Computed values

Compound & System & Functional & Remark & Result \\
\hline
In-Ga-O in the amorphous phase (In:Ga at. ratio 2:1) & O atom (bonded to 2 In and 1 Ga at 1.86 to 2.15 Å), no defects, quench #3 & r2SCAN with semicore states & such values missed their lab check; a learned potential made the glass & electric quadrupole coupling constant C_Q of the O-17 nucleus 6.17 MHz \\
a-InGaZnO (In:Ga:Zn = 3:1:1) & Ga atom (neighbours O at 1.87, 1.96, 2.03 and 2.04 Å; H at 1.58 Å; nearest metal Zn at 2.93 Å; 1.58 Å from the defect) at an O vacancy holding two H (charge +2; as one H on metal and a hydroxyl; the missing O was bonded to 1 In and 2 Ga; nearest metals Ga at 1.9 Å, Ga at 2.2 Å, In at 2.8 Å, In at 3.4 Å and In at 3.5 Å) & r2SCAN ΔSCF & not checked against measurements; a learned potential made the glass; without the cell's charged background, about 0.2 eV higher per unit of positive charge & Ga 2p core-level shift (CLS) from the mean Ga binding energy in the pristine film -0.28 eV \\